With PET-OMat-S (machine-learned potential), we obtain for Ni3CuPr2B4 (C222, No. 21) a bulk modulus B of 119 GPa.